tetragonal ZrO$_{2}$:Te (P42/nmc, Te at 3.12% of cations), relaxed lattice parameters and positions (zero stress), one Zr$_{31}$TeO$_{64}$ SQS, no configurational averaging by r2SCAN (remark: the same calculation in r2SCAN+rVV10 missed its lab check) → mean static relative permittivity at constant strain 58.3, lowest principal static κ at fixed strain 18.8, intermediate principal value of the clamped static dielectric tensor 76.3, maximum principal value of the clamped static dielectric tensor (constant strain) 79.9
alpha-SnO, Pt interstitial by HSE06 → r$_{min}$(Pt–Sn), charge state q = 0 2.48 Å